DFT results

Crystal; Symmetry; Functional; Remark; Result
lithium yttrium sulfide (LiY3S4); Pm-3m; r2SCAN; -; "mean Bader charge on lithium atoms 0.91 e; mean Bader charge on yttrium atoms 1.83 e; mean Bader charge on sulfur atoms -1.60 e"
SnHBr3; P21/c; r2SCAN+rVV10; -; "mean Bader charge on tin atoms 1.19 e; mean Bader charge on hydrogen atoms 0.20 e; mean Bader charge on bromine atoms -0.46 e"
Ba3SiO; Imma; r2SCAN+rVV10; -; "mean Bader charge on barium atoms 1.22 e; mean Bader charge on silicon atoms -2.16 e; mean Bader charge on oxygen atoms -1.48 e"
scandium ruthenium germanide (Sc6RuGe2); P-62m; r2SCAN; -; "wavelength of the reflectance dip 650 nm; reflectance at the dip 39 %"
cesium sodium lithium arsenide (CsNaLiAs); P21/m; r2SCAN+rVV10; -; "electron effective mass for density of states calculations 0.20 m₀; conduction band effective density of states Nc at 300 K 2.3e+18 per cm³; energy difference between the first and second conduction bands 0.62 eV; effective mass of a hole (m*h) 0.85 m₀; effective hole mass for density of states calculations 2.6 m₀; effective density of states in the valence band at 300 K 1e+20 per cm³"
Mg8Au2Ge; Immm; r2SCAN; -; "mean Bader charge on magnesium atoms 1.47 e; mean Bader charge on gold atoms -4.31 e; mean Bader charge on germanium atoms -3.16 e"
Cs6I3Cl2F; C2/m; r2SCAN+rVV10; -; "average atomic basin volume of cesium from Bader analysis 40.1 Å³; average atomic basin volume of iodine from Bader analysis 61.0 Å³; average atomic basin volume of chlorine from Bader analysis 39.6 Å³; average atomic basin volume of fluorine from Bader analysis 21.1 Å³"
Mg-In-Ga compound Mg7In12Ga; R-3; r2SCAN; -; "mean Bader charge on magnesium atoms 1.44 e; mean Bader charge on indium atoms -0.73 e; mean Bader charge on gallium atoms -1.31 e"
Hf-Zn-In compound HfZnIn2; P4/mmm; r2SCAN; metallic, and in good metals electrons carry most of the heat; "Pugh's ratio B/G 1.80; compressional wave velocity 4.10 km/s; transverse elastic wave velocity vt 2.31 km/s; average sound velocity 2.57 km/s; Debye temp. 284 K; κ_min 0.67 W m⁻¹ K⁻¹"
hexagonal Ni2In; P63/mmc; r2SCAN; -; "mean Bader charge on nickel atoms -0.22 e; mean Bader charge on indium atoms 0.45 e"
potassium sodium scandium chloride (KNa2ScCl6); R3; HSE06; -; theoretical energy gap 5.8 eV
Ca2Ni3RuSi4; P-4m2; r2SCAN; -; "electron occupation of the 3d subshell per nickel atom 8.9; Ni 3d-band center vs. EF (occupied states) -2.29 eV; electron occupation of the 4d subshell per ruthenium atom 7.6; Ru 4d-band center vs. EF (occupied states) -2.71 eV; electron occupation of the 3p subshell per silicon atom 3.1; Si 3p-band center vs. EF (occupied states) -3.46 eV"